| Formula | Space group | Theory | Result |
|---|---|---|---|
| BiEu₂Ba₂AsO | #107 | r2SCAN+rVV10 | Bader volume averaged over Ba sites 30.7 Å³; Bader volume averaged over Eu sites 20.3 Å³; Bader volume averaged over Bi sites 52.0 Å³; Bader volume averaged over As sites 43.8 Å³; Bader volume averaged over O sites 15.1 Å³ |
| YRh2B2 | Fddd | r2SCAN | minimum rhodium–boron bond distance d_min 2.03 Å; minimum yttrium–boron bond distance d_min 2.88 Å |